formula  space group  case  theory  result
rhombohedral perovskite LaAlO3  -  -  Boltzmann equation in r2SCAN  mean lattice thermal conductivity in r2SCAN at 600 K 5.5 W/(m K)
zircon-type YVO4  -  temperature: 600  Boltzmann equation in r2SCAN  mean lattice thermal conductivity in r2SCAN at 600 K 4.6 W/(m K); lattice thermal conductivity in its worst direction at 600 K by the Boltzmann equation in r2SCAN 4.04 W/(m K); ratio of the best direction's lattice thermal conductivity to the worst's at 600 K by the Boltzmann equation in r2SCAN 1.41; mean width of the phonons, as a share of their frequency, at 600 K by the Boltzmann equation in r2SCAN 4.0 %; share of the lattice thermal conductivity that is tunnelling between modes at 600 K by the Boltzmann equation in r2SCAN 13 %
rutile-type ZrO2  -  temperature: 600  Boltzmann equation in r2SCAN  mean lattice thermal conductivity in r2SCAN at 600 K 8.6 W/(m K)
hexagonal YNb3O6  P-62m, No. 189  temperature: 600  Boltzmann equation in r2SCAN  mean lattice thermal conductivity in r2SCAN at 600 K 14.5 W/(m K)